Calculated properties

Substitutional Sc on the La site in La2 O12 W3 (C2/c) (1/4 substitution) was studied in HSE06, where its unit cell dimension a equals 7.814 angstrom, its unit-cell parameter b equals 11.92 angstrom, its unit cell dimension c equals 11.41 angstrom, its average distance from the impurity site to the 8 nearest atoms equals 2.345 angstrom and its lattice volume change on a per-atom basis equals -4.120 %.
Within HSE06, substitutional Se on the S site in Hg3 S1 Te2 (C2) (25% Se-doped) is found to have a unit cell dimension a of 7.869 angstrom, a unit-cell parameter b of 4.828 angstrom, a unit cell dimension c of 10.18 angstrom, an average distance from the impurity site to the 2 nearest atoms of 2.492 angstrom and a lattice volume change on a per-atom basis of 0.495 %.